Calculated properties

Crystal & Space group & Case & Method & Result \\
\hline
wolframite-type TaInO$_{4}$ & - & Ge-for-Ta substitution, 1 in 4 & MS-B86bl & total spin magnetic moment of the cell 1 Bohr magnetons; maximum site-projected spin moment 0.313 Bohr magnetons \\
Cd2HgSeTe2 & Cm & neutral Cd-on-Hg antisite, 36-atom cell & evGW0@r²SCAN & calculated max. energy gap near E$_{F}$ 0.779 eV; calculated energy of the lowest unoccupied state relative to the highest occupied state 0.779 eV \\
Ir2Co & C2/m & (100) surface, 4.7 Å film & r2SCAN meta-GGA & avg. NN distance r$_{NN}$ 2.426 angstrom; z$_{max}$ − z$_{min}$ of the slab's atomic positions 3.212 angstrom; separation of the closest pair of atoms 2.388 angstrom \\
Mo$_{6}$Ta$_{2}$Ti & P$\bar{3}$1m, #162 & Cr-for-Mo substitution, 1 in 18 & r2SCAN meta-GGA & lattice constant a 7.694 angstrom; cell length c 2.805 angstrom; ⟨d⟩ from the doped site to its 8 NNs 2.717 angstrom; atomic volume change ΔΩ/Ω$_{0}$ -0.853 % \\